Simulation summary

* Ni2HfAl (P63/mmc): r2SCAN meta-GGA colour CIELAB (L*) 70, colour CIELAB (a*) 1, colour CIELAB (b*) -4, colour CIELAB (C*) 4
* Sc6Bi5Te (C2/m): r2SCAN+rVV10 colour CIELAB (L*) 73, colour CIELAB (a*) 1, colour CIELAB (b*) -1, colour CIELAB (C*) 1
* Co1 Hf3 Ni2 (#123): r2SCAN meta-GGA colour CIELAB (L*) 72, colour CIELAB (a*) -1, colour CIELAB (b*) 1, colour CIELAB (C*) 1
* Si1 Te1 Zr1 (#129): r2SCAN+rVV10 colour CIELAB (L*) 69, colour CIELAB (a*) -2, colour CIELAB (b*) -3, colour CIELAB (C*) 3
* Ga2 Rh1 Sc3 (#123): r2SCAN meta-GGA colour CIELAB (L*) 79, colour CIELAB (a*) 1, colour CIELAB (b*) 4, colour CIELAB (C*) 4
* Au4 Ba3 Ca2 Mg2 (#164): r2SCAN meta-GGA colour CIELAB (L*) 87, colour CIELAB (a*) 1, colour CIELAB (b*) 0.00, colour CIELAB (C*) 1
* Ag1 Au6 Ge1 Sr2 (#12): r2SCAN meta-GGA colour CIELAB (L*) 84, colour CIELAB (a*) 1, colour CIELAB (b*) 3, colour CIELAB (C*) 3
* Rh1 Ta1 Ti1 W1 (#99): r2SCAN meta-GGA colour CIELAB (L*) 83, colour CIELAB (a*) 1, colour CIELAB (b*) 5, colour CIELAB (C*) 6
* Ni2 Sr3 (#65): r2SCAN meta-GGA colour CIELAB (L*) 76, colour CIELAB (a*) 0.00, colour CIELAB (b*) -2, colour CIELAB (C*) 2
* Ga3 Rh1 (#63): r2SCAN meta-GGA colour CIELAB (L*) 76, colour CIELAB (a*) 1, colour CIELAB (b*) -1, colour CIELAB (C*) 1
* AcURu2 (R-3m): r2SCAN meta-GGA colour CIELAB (L*) 79, colour CIELAB (a*) 1, colour CIELAB (b*) 3, colour CIELAB (C*) 3
* Ba1 In12 Ir6 (#166): r2SCAN meta-GGA colour CIELAB (L*) 77, colour CIELAB (a*) -1, colour CIELAB (b*) 5, colour CIELAB (C*) 5
* Ir12 P7 Y2 (#147): r2SCAN meta-GGA colour CIELAB (L*) 73, colour CIELAB (a*) -1, colour CIELAB (b*) -2, colour CIELAB (C*) 3
* Ge2 Ni1 Ru1 (#26): r2SCAN meta-GGA colour CIELAB (L*) 75, colour CIELAB (a*) 0.00, colour CIELAB (b*) 2, colour CIELAB (C*) 2
* beta-DyAl3 (#166): r2SCAN meta-GGA colour CIELAB (L*) 82, colour CIELAB (a*) 1, colour CIELAB (b*) 0.00, colour CIELAB (C*) 1